r2SCAN meta-GGA run on CaAg3In2 (C2/m) finished: Ag 4d orbital occupancy per atom = 9.8, barycentre of the filled part of the Ag 4d band referenced to the Fermi energy = -5.06 eV, In 5s orbital occupancy per atom = 1.4, barycentre of the filled part of the In 5s band referenced to the Fermi energy = -5.66 eV, In 5p orbital occupancy per atom = 2.7, barycentre of the filled part of the In 5p band referenced to the Fermi energy = -2.50 eV
r2SCAN meta-GGA run on τ-boride Ni21B6Sb2 finished: Sb 5p orbital occupancy per atom = 3.5, barycentre of the filled part of the Sb 5p band referenced to the Fermi energy = -5.32 eV
r2SCAN meta-GGA run on rhombohedral CuInCr4S8 (R3m) finished: Cu 3d orbital occupancy per atom = 9.7, barycentre of the filled part of the Cu 3d band referenced to the Fermi energy = -1.91 eV, In 5s orbital occupancy per atom = 0.9, barycentre of the filled part of the In 5s band referenced to the Fermi energy = -6.84 eV, In 5p orbital occupancy per atom = 1.6, Cr 3d orbital occupancy per atom = 4.7
r²SCAN+rVV10 run on hexagonal Rb5CuAs2 (P63/mmc) finished: As 4p orbital occupancy per atom = 4.7, occupied As 4p band center relative to the valence band maximum = -1.10 eV
r2SCAN meta-GGA run on trigonal Ca2Pt7Si12 (P-3) finished: Pt 5d orbital occupancy per atom = 8.9, barycentre of the filled part of the Pt 5d band referenced to the Fermi energy = -4.89 eV, Si 3p orbital occupancy per atom = 2.8, barycentre of the filled part of the Si 3p band referenced to the Fermi energy = -4.58 eV
r²SCAN+rVV10 run on triclinic C9H14Br2O2 (P-1) finished: C 2p orbital occupancy per atom = 2.8, occupied C 2p band center relative to the valence band maximum = -4.53 eV, H 1s orbital occupancy per atom = 0.7, occupied H 1s band center relative to the valence band maximum = -4.74 eV, O 2p orbital occupancy per atom = 4.5, occupied O 2p band center relative to the valence band maximum = -3.27 eV
r2SCAN meta-GGA run on tetragonal Ti3Rh2Pt (P4/mmm) finished: Ti 3d orbital occupancy per atom = 2.8, barycentre of the filled part of the Ti 3d band referenced to the Fermi energy = -2.41 eV, Rh 4d orbital occupancy per atom = 8.3, barycentre of the filled part of the Rh 4d band referenced to the Fermi energy = -3.42 eV, Pt 5d orbital occupancy per atom = 8.9, barycentre of the filled part of the Pt 5d band referenced to the Fermi energy = -4.20 eV
r²SCAN+rVV10 run on monoclinic C5H6ClCrNO3 (Cc) finished: N 2p orbital occupancy per atom = 3.5, occupied N 2p band center relative to the valence band maximum = -5.98 eV, H 1s orbital occupancy per atom = 0.6, occupied H 1s band center relative to the valence band maximum = -5.36 eV, Cr 3d orbital occupancy per atom = 4.0, occupied Cr 3d band center relative to the valence band maximum = -3.13 eV
r²SCAN+rVV10 run on tetragonal RbPuTe4 (P4/nbm) finished: Rb 4p orbital occupancy per atom = 6.0, occupied Rb 4p band center relative to the valence band maximum = -11.23 eV, Pu 6d orbital occupancy per atom = 2.3, Pu 5f orbital occupancy per atom = 5.3, occupied Pu 5f band center relative to the valence band maximum = -0.75 eV, Te 5s orbital occupancy per atom = 1.7
r2SCAN meta-GGA run on tetragonal Ca7Sb3O2 (I4/mmm) finished: Sb 5s orbital occupancy per atom = 1.8, barycentre of the filled part of the Sb 5s band referenced to the Fermi energy = -10.36 eV, Sb 5p orbital occupancy per atom = 4.9, barycentre of the filled part of the Sb 5p band referenced to the Fermi energy = -3.48 eV, O 2p orbital occupancy per atom = 5.4, barycentre of the filled part of the O 2p band referenced to the Fermi energy = -5.89 eV
r2SCAN meta-GGA run on BaSr2LaPd (P4/mmm) finished: Pd 4d orbital occupancy per atom = 9.4, barycentre of the filled part of the Pd 4d band referenced to the Fermi energy = -3.37 eV
r2SCAN meta-GGA run on Sc4Zr9Zn11 (Cmmm) finished: Sc 3d orbital occupancy per atom = 2.1, barycentre of the filled part of the Sc 3d band referenced to the Fermi energy = -1.38 eV, Zr 4d orbital occupancy per atom = 3.5, barycentre of the filled part of the Zr 4d band referenced to the Fermi energy = -1.56 eV, Zn 3d orbital occupancy per atom = 9.9, barycentre of the filled part of the Zn 3d band referenced to the Fermi energy = -7.19 eV
r2SCAN meta-GGA run on CrPd2Cu2 (C2/m) finished: Cr 3d orbital occupancy per atom = 4.9, barycentre of the filled part of the Cr 3d band referenced to the Fermi energy = -1.84 eV, Pd 4d orbital occupancy per atom = 9.4, barycentre of the filled part of the Pd 4d band referenced to the Fermi energy = -3.11 eV, Cu 3d orbital occupancy per atom = 9.8, barycentre of the filled part of the Cu 3d band referenced to the Fermi energy = -2.61 eV
r²SCAN+U run on Rb3PuCl6 (P21/c) finished: Rb 4p orbital occupancy per atom = 6.0, occupied Rb 4p band center relative to the valence band maximum = -10.19 eV, Pu 6d orbital occupancy per atom = 1.8, Pu 5f orbital occupancy per atom = 5.2, occupied Pu 5f band center relative to the valence band maximum = -0.54 eV, Cl 3p orbital occupancy per atom = 5.6
r²SCAN+rVV10 run on orthorhombic SrCaZnSbP (Cmc21) finished: P 3p orbital occupancy per atom = 4.9, occupied P 3p band center relative to the valence band maximum = -2.19 eV
r2SCAN meta-GGA run on tetragonal MgTi2Ta (P4/mmm) finished: Ti 3d orbital occupancy per atom = 3.0, barycentre of the filled part of the Ti 3d band referenced to the Fermi energy = -1.08 eV, Ta 5d orbital occupancy per atom = 4.3, barycentre of the filled part of the Ta 5d band referenced to the Fermi energy = -1.42 eV